{"compound": "La3PdGa3Ge2", "space_group": "P-62m, #189", "method": "r²SCAN", "formation energy [eV/atom]": -0.82}
{"compound": "Sc3RuCo2Ga3", "space_group": "P31m, #157", "system": "neutral Ru-on-Ga antisite defect, 27-atom supercell, elemental reference states", "method": "HSE06", "remark": "doubtful: it includes the strain energy of another functional's geometry", "formation energy [eV]": 0.12}